{"compound": "one added water molecule (whole or as two hydroxyls) in amorphous Ga-Zn oxide (Ga:Zn = 5:1)", "system": "at a site beside a void where it rests at charge 0 as a whole molecule, with O bonded to Ga at 2.05 Å", "method": "HISS", "remark": "a learned potential made the glass; not checked against measurements, and a related check on crystals missed; one site in one model; includes a lasting rearrangement of the glass", "E(2 OH) − E(intact molecule) [eV]": 0.63}
{"compound": "single absorbed water molecule (intact H₂O or 2 OH) in bulk amorphous In-Zn oxide, In:Zn = 1:3", "system": "mean across sites adjacent to voids", "method": "HISS", "remark": "a learned potential made the glass; not checked against measurements, and a related check on crystals missed; the sites that gave a value needn't be typical", "E(2 OH) − E(intact molecule) [eV]": -0.56}